At the r2SCAN+rVV10 level, an N atom (bonded to 2 Ni and 3 Al of the surface) of adsorbed atomic N on clean NiAl(110) slab (coverage 1.08 per nm²) (remark: a bond of the surface opens) shows a N–Ni bond length to the surface of 1.86 angstrom, a smallest r(N–Al) to a substrate atom of 1.94 angstrom, a maximum bond length r_max(N–Al_surf) of 2.29 angstrom and a Δz above the uppermost heavy atom of the adsorbate-free surface of 0.3 angstrom.